Formula & Symmetry & Functional & net magnetization [μ_B/atom] \\
\hline
V2WMoTe8 & P-6m2 & rev-vdW-DF2 & 0.14 \\
RuCoNi3Al5 & Amm2 & LDA & 0.02 \\